We ran DFT-r2SCAN on Au2 Co1 In1 Sb1 [No. 156] and found that its net spin moment is 0.41 μB/atom.